{"compound": "cubic Rb2KFeF6", "method": "r²SCAN + spin-orbit coupling", "orbital moment of Fe for a-axis magnetisation [μ_B]": 0.008}